HSE06 run on Ti8Ge4AlSnPb2 in C2/m, No. 12 (remark: doubtful: the cell and its end members may not have kept one structure) finished: energy of mixing from Ti4Ge2SnPb and Ti4Ge2AlPb in the P2/m structure = 3.526 meV/atom